gaseous HfCp(OMe)⁺, doublet, cation of: (cyclopentadienyl)(methoxo)hafnium by ωB97X-D3(BJ) → shortest central atom–ligand distance d(Hf–C) 2.388 Å, longest center-to-ligand Hf–C distance 2.494 Å, interatomic distance d(Hf-O) 1.862 Å, Cp(centroid)–Hf–O angle 126 degrees
gaseous HfCp2F2⁺, doublet, cation of: bis(cyclopentadienyl)difluorohafnium by ωB97X-D3(BJ) → shortest central atom–ligand distance d(Hf–C) 2.456 Å, longest center-to-ligand Hf–C distance 2.641 Å, distance from central Hf to ligand F 1.908 Å, Cg–Hf–Cg angle (Cg = Cp ring centroid) 118 degrees, min ∠(Cp–Hf–F) 106 degrees, largest Cp(centroid)–Hf–F angle 112 degrees
gaseous HfCp2(NEt2)2 by PBE0-D3(BJ) → shortest center-to-ligand Hf-C distance 2.526 Å, largest Hf-C separation between central Hf and a ligand C 2.580 Å, d_Hf-N (central atom-ligand bond) 2.085 Å, IAO partial charge of the central Hf atom 1.30 e, net Bader charge on the Hf center 2.31 e
gaseous HfCpMe3 by PBE0-D3(BJ) → shortest center-to-ligand Hf-C distance 2.213 Å, largest Hf-C separation between central Hf and a ligand C 2.512 Å, IAO partial charge of the central Hf atom 1.48 e, net Bader charge on the Hf center 2.28 e